Within PBEsol+DMFT, C2N2Nb3Ta (P-6m2) is found to have a largest lasting magnetic moment of any d shell in the paramagnetic regime of 0.073 Bohr magnetons and a highest instantaneous on-site magnetic moment of the d electrons of 1.628 Bohr magnetons.

Neutral Co on the Ru site in AlCCo2Ru (P4/mmm) (30-atom supercell, referenced to the pure elements) was studied in DFT-r2SCAN (remark: doubtful), where its E_form equals 0.36 eV.

Sr substituting for La (next to 4 Al and 4 Mg) in MgLa3Al2 (P-3m1) (1 in 18) was studied in DFT-r2SCAN, where its a-axis lattice constant equals 5.472 angstrom, its c-axis lattice parameter equals 13.42 angstrom, its mean distance between the dopant and its 8 nearest neighbours equals 3.427 angstrom and its relative change in volume per atom equals 0.603 %.

Within DFT-r2SCAN, Ru incorporated on the Ir sublattice in CoIrSi (P4/nmm) (sublattice concentration 1/8) (remark: doubtful: a missing or small moment may come from starting with too little spin, or none) is found to have a near-Fermi-level density of states (DOS, window half-width ≈ 0.4 eV) of 1.017 states/eV per atom.

Al3AsIn2P4 (Imm2) was studied in DFT-HSE06, where its computed electronic band gap equals 2.14 eV.

Within SevenNet-l3i5 (machine-learned potential), YZr2Ni9 (R-3m) is found to have an average volume per atom of 13.8 A^3/atom.

Within HSEsol, Y4FeZn3 (P4/mmm) is found to have a near-Fermi-level density of states (DOS, window half-width ≈ 0.4 eV) of 0.628 states/eV per atom, a spin polarisation in the vicinity of the Fermi level of -4.45 % and a maximum local spin moment of 3.364 Bohr magnetons.

Ru incorporated on the Ti sublattice (7-fold site) in Se4Ti5 (I4/m) (sublattice concentration 1/15) was studied in r2SCAN+rVV10 (remark: doubtful: it includes the strain energy of another functional's geometry), where its substitution energy equals 1.57 eV.

InMgSc2 (Cmcm) was studied in DFT-r2SCAN, where its a-axis lattice constant equals 6.744 angstrom, its unit cell dimension b equals 10.43 angstrom and its c-axis lattice parameter equals 5.096 angstrom.

Within DFT-HSE06, a thin film exposing the (100) face of BeSiTe4Tl2 (~8 Å thick, indexed on the ordered crystal's axes, outermost Te replaced by S) is found to have a computed minimum direct energy gap of 1.423 eV.

Within BEEF-vdW, neutral Hf on the Ni site (3-fold site) in HfNi2Si3Ti2 (Pm) (32-atom supercell, referenced to the pure elements) (remark: doubtful: it includes the strain energy of another functional's geometry) is found to have an E_form of 1.20 eV.

When In2O3 (Ia-3) is measured, the band gap is 2.89 eV. Within DFT-PBEsol, rhombohedral diindium trioxide is found to have a computed minimum direct energy gap of 1.166 eV.